Simulation summary

Calculations on Si hopping along Si¹⁺-O-Si³⁺ at a Si(110)/SiO2 interface, model G (across 28: Si-O-Si 150°) at -3.0% strain with HSE06 (CP2K, on relaxed structures) yield a migration barrier of 1.52 eV.